crystal, case, functional, remark, "segregation energy to the free surface, referenced to a substitutional solute in bulk Ru, most favourable site on either fracture surface (negative favours segregation) [eV]"
Ti at the (11-22)[1-100] symmetric tilt grain boundary of hcp Ru, solute concentration at the boundary of 1 atom/0.95 nm², DFT-r2SCAN, not checked against measurements; the host has moments that may be an artifact, -0.49